Simulation summary

zincblende Ge0.5Si0.5 (F-43m, no. 216), La substitutional on Ge (La_Ge), ordered model, charge -1, La relaxed off the site, like an interstitial beside a vacancy | DFT-PBEsol (remark: from a small supercell, whose images affect the defect strongly; rough, as an atom is too loosely held to be harmonic) | on-site force constant of La along the softest direction 4.6 eV/Å² | on-site force constant of La along the intermediate principal axis 4.9 eV/Å² | on-site force constant of La along the stiffest direction 13.1 eV/Å²
zincblende boron phosphide, La substitutional on B (La_B), neutral, La relaxed off the site | DFT-PBEsol (remark: from a small supercell, whose images affect the defect strongly; the force constants are rough) | on-site force constant of La along the softest direction 8.8 eV/Å² | on-site force constant of La along the intermediate principal axis 18.9 eV/Å² | on-site force constant of La along the stiffest direction 21.6 eV/Å²
zinc-blende InP (F-43m), La on In's site, neutral | hybrid DFT (HSE06) (remark: from a small supercell, whose images affect the defect strongly) | La self-force constant (same in all directions) 8.8 eV/Å²
beta-Si3N4 (P63/m), La on Si's site, charge -1, La relaxed off the site, like an interstitial beside a vacancy | DFT (r2SCAN) | on-site force constant of La along the softest direction 9.2 eV/Å² | on-site force constant of La along the intermediate principal axis 14.8 eV/Å² | on-site force constant of La along the stiffest direction 28.1 eV/Å²